cubic Rh3 Ti1 (Pm-3m, no. 221), Re<sub>Ti</sub> center, doped with 12.5% rhenium by DFT (r2SCAN) => DOS within ~0.4 eV of E<sub>F</sub> 0.707 states/eV per atom
orthorhombic Au2 Co1 Cu2 N2 Ni3 (Fmmm, no. 69) by DFT (r2SCAN) => DOS within ~0.4 eV of E<sub>F</sub> 0.501 states/eV per atom, spin polarisation of the electronic states near the Fermi level -33.21 %, maximum local spin moment 1.713 Bohr magnetons, enthalpy of mixing ΔH<sub>mix</sub> from the P4/mmm end members Ni<sub>2</sub>AuCuN and Co<sub>2</sub>AuCuN 5.573 meV atom⁻¹